Calculated properties

- surface reaction NH<sub>2</sub>(ads) + O(ads) → NH(ads) + OH(ads) on Mo(111): RPBE//rev-vdW-DF2 activation barrier from the separately adsorbed reactants 0.75 eV